Calculated properties

The (010) surface plane of orthorhombic GePd (8.9 Å slab) was studied in DFT-r2SCAN, where its E_vac − EF equals 4.65 eV.
Within r²SCAN+D3(BJ), monoclinic ordered In₀.₇₅Ga₀.₂₅Te₀.₃₇₅Se₀.₆₂₅ (Pm) is found to have a conduction-band effective mass of 0.12 mₑ.